R-niobium pentoxide, phosphorus incorporated on the oxygen sublattice (PO) (next to 3 Nb), 1 of 30 replaced; DFT-r2SCAN; substitution energy E$_{sub}$ 6.77 eV